Computed values

Within LDA, GaPdRhNi (#216) is found to have an electronic DOS in a window of about ±0.2 eV centered on the Fermi energy of 1.199 states/eV per atom, an average band velocity magnitude at E_F of 1.658 10⁵ m/s, a spin polarisation near the Fermi level of -47.65 % and a maximum atom-resolved spin moment of 0.445 μ_B. Within BLYP, Mn3NP (#63) is found to have an electronic DOS in a window of about ±0.2 eV centered on the Fermi energy of 0.569 states/eV per atom, a spin polarisation near the Fermi level of -53.28 % and a maximum atom-resolved spin moment of 2.033 μ_B. GaCu4Mg3 (#139) was studied in HSE06, where its electronic DOS in a window of about ±0.2 eV centered on the Fermi energy equals 0.189 states/eV per atom, its Hill-averaged shear modulus G_H equals 46.66 GPa, its Young's modulus (Voigt–Reuss–Hill average) equals 116.5 GPa, its elastic constant C11 equals 156.6 GPa, its elastic constant C12 equals 22.59 GPa and its elastic constant C13 equals 59.88 GPa. Within OFR2, InNi4Pt (#187) is found to have an electronic DOS in a window of about ±0.2 eV centered on the Fermi energy of 1.368 states/eV per atom, a spin polarisation near the Fermi level of -35.29 % and a maximum atom-resolved spin moment of 0.373 μ_B.